First-principles data

MnNi9Al2 (P4/mmm, tetragonal)
functional: r²SCAN
manganese site moment: 3.54 Bohr magnetons
aluminum site moment: -0.04 Bohr magnetons

ZrFe6Al6 (Immm, orthorhombic)
functional: r²SCAN
zirconium site moment: -0.18 Bohr magnetons